CsCl-type RuTi, +2.4% [110] uniaxial strain, lateral dimensions fixed by PW91 -> frequency of the lowest Γ-point optical mode (negative values denote imaginary frequencies) 193.1 cm⁻¹
Ti4CoAl7 (space group Imm2) by EAM (force field) -> frequency of the lowest Γ-point optical mode (negative values denote imaginary frequencies) 71.27 cm⁻¹